Computed values

r2SCAN gives Mg2GeO4 (Pnma) a computed band gap of 4.28 eV. Experimentally, Mg2GeO4 (spinel, Fd-3m) has an optical gap of 5.1 eV (film, spectroscopic ellipsometry).